First-principles data

crystal; case; theory; remark; shortest bond length Ti-N [Å]; longest bond length Ti-N [Å]; bond length Ti-N (to the adsorbate) [Å]
bare (100) face of TiN; "surface Ti atom (bonded to 5 N, and to N of the adsorbate; level with the adsorbate-free surface's top heavy atom; one of 3 alike) beside the adsorbed product of the step Ta(NtBu)(NEt2)3 → Ta(NtBu)(NEt2)2* + NEt2*, θ = 0.86 nm⁻²"; r2SCAN+rVV10; the product may have lower forms; 2.05; 2.20; 2.30